Q: What does DFT (PBEsol) give for V₃Si₂C₂N₃ (R3m, #160)?
A: The enthalpy of formation is -0.61 eV/atom.

Task: estimate the DFT (r2SCAN) result for LaMn₂Al₅ (I4/mmm, #139).
Answer: enthalpy of formation -0.26 eV/atom

Q: What does r²SCAN+rVV10 give for YCo₂Ge₂ (I4/mmm, #139)?
A: The enthalpy of formation is -0.59 eV/atom.

Q: What does hybrid DFT (HSE06) give for MoCr₄Zn (F4̄3m, #216)?
A: The enthalpy of formation is 0.86 eV/atom.